{"compound": "NiMn2Zr3", "space_group": "P4/mmm", "method": "r²SCAN with spin–orbit coupling", "Mn orbital moment for magnetization along the c axis [μB]": -0.002, "Mn orbital magnetic moment (spin quantization axis along a) [μB]": 0.002}
{"compound": "Na2MgMn2O6", "space_group": "C2/m", "method": "r²SCAN with spin–orbit coupling", "Mn orbital magnetic moment (spin quantization axis along [0.32 0 1]) [μB]": -0.014, "orbital magnetic moment of manganese with spins along the b axis [μB]": -0.012}
{"compound": "Ir3Mn", "space_group": "I4/mmm", "method": "r²SCAN with spin–orbit coupling", "Mn orbital moment for magnetization along the c axis [μB]": 0.059}
{"compound": "PtNi3Cr", "space_group": "C2/m", "method": "r²SCAN with spin–orbit coupling", "Cr orbital magnetic moment (spin quantization axis along [−0.07 0 1]) [μB]": 0.043, "Pt orbital magnetic moment (spin quantization axis along [−0.07 0 1]) [μB]": 0.032, "orbital magnetic moment of chromium with spins along the b axis [μB]": 0.014, "orbital magnetic moment of platinum with spins along the b axis [μB]": 0.046}